Computed values

indium gallium zinc oxide (ZnInGaO$_4$) (space group R3m), Be substitutional on Ga, modeled as ordered, q = +1 defects at 1E20/cm³, no phonon scattering by electrons or holes by r2SCAN + T-matrix and Boltzmann transport (remark: this method missed its lab check on dopants that give free carriers; the defect's scattering is probably a little low; the real, disordered material conducts heat much less well) → average rate of phonon scattering by defects at 0.5 THz from bond-stiffness changes alone 0.025 ns⁻¹, average rate of phonon scattering by defects at 1 THz from bond-stiffness changes alone 0.44 ns⁻¹, average rate of phonon scattering by defects at 1.5 THz from bond-stiffness changes alone 3.5 ns⁻¹, average rate of phonon scattering by defects at 2 THz from bond-stiffness changes alone 59 ns⁻¹, average rate of phonon scattering by defects at 3 THz from bond-stiffness changes alone 89 ns⁻¹, average rate of phonon scattering by defects at 4 THz from bond-stiffness changes alone 77 ns⁻¹